Calculations on Ru₂CsP₂ (space group I4/mmm, tetragonal) with r²SCAN yield a charge-current spin polarization P_j (majority spin positive) of 0.00 %, a lowest Drude plasma frequency in any crystal direction of 1.18 eV, a largest principal value of the plasma frequency tensor of 3.74 eV, an electron mean free path–resistivity product λρ_0 of 23.5 10⁻¹⁶ Ω m², a best-axis resistivity scaling figure of merit ρ_0 × λ of 16.7 10⁻¹⁶ Ω m² and a resistivity × electron MFP, worst axis of 130.1 10⁻¹⁶ Ω m². Calculations on Al₄Li₅ (space group P3̄m1, trigonal) with r²SCAN yield a bulk modulus B of 43 GPa. With r²SCAN, we obtain for In₃Ag₂AsS₄ (space group Cmc2₁, orthorhombic) a density of 5.00 g/cm^3, an energy above the lowest-energy combination of other phases of 21 meV per atom and a cohesive energy of the solid of 3.29 eV per atom. Calculations on Ni₄SiB (space group Pnma, orthorhombic) with r²SCAN yield a bulk modulus B of 236 GPa. With fully quasi-harmonic phonons in HSE06 (with r²SCAN's k-mesh correction), we obtain for V₃Ta₃C (space group Fd3̄m, cubic) a mean linear thermal expansivity at room temperature from fully quasi-harmonic HSE06 phonons of 3.7 ×10⁻⁶ K⁻¹. With r²SCAN, we obtain for Sn₃Zr₅B (space group P6₃/mcm, hexagonal) a net spin moment of 0.00 μ_B/atom. Calculations on Nb₂AlGdO₆ (space group C2/m, monoclinic) with r²SCAN yield a density of 6.20 g/cm^3, an energy above the lowest-energy combination of other phases of 48 meV per atom and a cohesive energy of the solid of 6.83 eV per atom. With r²SCAN, we obtain for Al₅ZnNb₂ (space group P4/mmm, tetragonal) (spin-orbit: if heavy) a phonon-limited resistivity at room temperature along the most conductive direction (r2SCAN, with any spin-orbit correction) of 26.88 micro-ohm cm, a ratio of worst-direction to best-direction resistivity in r2SCAN, after any SOC correction of 1.56, a phonon-limited resistivity at 77 K from the Ziman formula (r2SCAN, including any spin-orbit correction) of 3.02 micro-ohm cm, a r2SCAN phonon-limited temperature coefficient of resistivity α at room temperature with any correction for spin-orbit coupling of 0.399 % per K, a Drude momentum relaxation time of electrons at room temperature in r2SCAN, with any spin-orbit coupling correction included of 24.0 fs and a ħω_p (r2SCAN, incl. any SOC correction) of 2.58 eV. Calculations on Nb₃Sb₂Te₅ (space group I4̄3m, cubic) with r²SCAN yield a net spin moment of 0.00 μ_B/atom. With r²SCANh, we obtain for TaTiBiO₆ (space group Pna2₁, orthorhombic) a calculated smallest direct gap of 3.66 eV, a calculated E_g^SOC of 3.58 eV, a density of 8.04 g/cm^3 and an energy above the lowest-energy combination of other phases of 18 meV per atom. With DD-RSH-CAM with spin-orbit coupling, we obtain for HgBi₂O₄ (space group C2/m, monoclinic) a calculated band gap of 3.41 eV. With r²SCAN, we obtain for Cu₃SrO₄ (space group Pm3̄n, cubic) a shear modulus of elasticity of 78 GPa and an E of 200 GPa.